Formula; Symmetry; System; Functional; Remark; Energy of substitution [eV]
t-hafnia; -; Sn at the Hf position (Sn_Hf), +0.75% (001) epitaxial strain, dopant fraction 1/8; MACE-MPA-0 (machine-learned potential); -; 6.23
Al8As7Sb; C2, #5; Ga at the Al position (Ga_Al) (site 2 of 4), substitution level 1/16; r2SCAN+rVV10; -; 0.29
InGaAl2N4; Pm, #6; Ge at the Al position (Ge_Al) (site 2 of 2), substitution level 1/8; PBEsol+D3; doubtful: it includes the strain energy of another functional's geometry; 3.51
In7PAs6; R3; Zn substituting for In (site 1 of 3), 1 in 14; SevenNet-0 (machine-learned potential); -; -0.15
SnSi5Ge5C; Pm, #6; Sb at the Si position (Sb_Si) (site 1 of 5), substitution level 1/10; DFT (PBEsol); -; -0.25
TiMo; Pm-3m; Hf substituting for Ti, 1 in 16; MACE-MPA-0 (machine-learned potential); -; 0.28
Li2TaNbO6; R3; Zr substituting for Ta, 1 in 4; WC; doubtful: it includes the strain energy of another functional's geometry; 1.61
GaIn2P2As; P3m1, #156; Zn at the Ga position (Zn_Ga), substitution level 1/4; DFT (PBE); doubtful: it includes the strain energy of another functional's geometry; 0.77
CuBS2; I-42d; Be substituting for B, 1 in 8; DFT (PBE); doubtful: it includes the strain energy of another functional's geometry; -1.09
YSi2NbO8; I-4, #82; F at the O position (F_O) (site 1 of 2), substitution level 1/16; DFT (PBEsol); -; 0.43
iron thiogallate; -; Sb at the Fe position (Sb_Fe) in a sheet, substitution level 1/4; DFT (PBEsol); -; 0.68
SnPtS2Se2; P3m1, #156; Cl at the S position (Cl_S) (site 2 of 2), substitution level 1/8; BLYP; doubtful: it includes the strain energy of another functional's geometry; -0.69
MgCu2-type ScAl2; -; Hf at the Sc position (Hf_Sc), substitution level 1/8; r2SCAN+SOC; -; 0.12
iridium oxide; P42/mnm, #136; N at the O position (N_O), substitution level 1/16; DFT (PBE); -; 1.81
EuGe2-type strontium digermanide; -; Ba at the Sr position (Ba_Sr), substitution level 1/9; DFT (PBE); -; -0.01
Si4C3Ge; Amm2, #38; Sb at the Ge position (Sb_Ge), substitution level 1/4; DFT (r2SCAN); -; 2.02
SnSSe; P3m1; P substituting for S (site 2 of 2), 1 in 8; PET-OMat-S (machine-learned potential); doubtful: it includes the strain energy of another functional's geometry; 1.76
BAl3P2As2; P3m1; Si substituting for B, 1 in 4; DFT (LDA); doubtful: it includes the strain energy of another functional's geometry; -0.75
AuZnGa; P31m, #157; In at the Au position (In_Au) (next to 6 Ga and 3 Zn), substitution level 1/9; DFT (PBEsol); -; 1.41
molybdenum phosphide; P3m1, #156; As at the P position (As_P), -0.8% (0001) epitaxial strain, dopant fraction 1/18; PET-MAD-S 1.6 (machine-learned potential); -; 0.97
HfTaNbC3; I4mm; Mo substituting for Nb, 1 in 5; RPBE; doubtful: it includes the strain energy of another functional's geometry; 1.46
cassiterite (tin dioxide); -; Si at the Sn position (Si_Sn), substitution level 1/8; DFT (r2SCAN); doubtful: it includes the strain energy of another functional's geometry; -1.63
InGaSSe; P3m1, #156; Zn at the Ga position (Zn_Ga) (next to 1 Ga and 3 S), substitution level 1/8; PBE+D3(BJ); -; 0.59
Cd2PCl; R3m, #160; S at the Cl position (S_Cl), (0001) biaxial strain ε_∥ = +2.4% (ordered-cell indexing), 1 of 7 sublattice sites; PET-OMAD-S (machine-learned potential); -; 0.17
Zr2GeSiO8; P-4m2, #115; Al at the Zr position (Al_Zr), substitution level 1/4; DFT (LDA); -; 3.77
orthorhombic calcium hydride; -; La at the Ca position (La_Ca), substitution level 1/8; DFT (PBEsol); -; 0.74
HfTa2C3; I4/mmm; Zr substituting for Hf, 1 in 5; WC; doubtful: it includes the strain energy of another functional's geometry; 0.24
GST124; R3m, #160; Ag at the Ge position (Ag_Ge), substitution level 1/4; SCAN; doubtful: it includes the strain energy of another functional's geometry; 0.17
HfSn4S7Se3; P1, #1; As at the Se position (As_Se) (site 1 of 3), substitution level 1/6; PET-OMat-S+D3(BJ) (machine-learned potential); -; 1.45
K2Na3Br5; I4/mmm, #139; Sr at the K position (Sr_K), substitution level 1/10; r2SCAN+D4; doubtful: it includes the strain energy of another functional's geometry; 1.01
In3P2Sb; P3m1, #156; Sn at the Sb position (Sn_Sb), substitution level 1/4; WC; doubtful: it includes the strain energy of another functional's geometry; 0.45
Rh2Bi; Fm-3m; Al substituting for Bi, 1 in 8; DFT (PBEsol); -; -0.94